First-principles data

* α-cristobalite SiO2(101) surface with 4.9 single silanol groups per nm², band of the O-H stretch of weakly hydrogen-bonded OH bonded to Si (one mode per cell) at the reacting site after the step O-SiMe3* + GaMe3 → O-GaMe2* + SiMe4 (earlier: SiMe3(NMe2) binds at O-H and loses NMe2 as HNMe2), cell area 1.6 nm²: r2SCAN+rVV10 (remark: such values missed their lab check in r2SCAN+rVV10; the product may have lower forms; rough for a hydrogen-bonded group) anharmonic wavenumber (Morse estimate) 3442 cm-1